First-principles data

| Formula | Symmetry | Method | Calculated band gap [eV] |
|---|---|---|---|
| Na₃Ag₃Sb₂ | R-3m, No. 166 | r²SCAN+rVV10 | 0.5 |
| BaRh₂GaP | I4mm, No. 107 | HSE06 | 0.0 |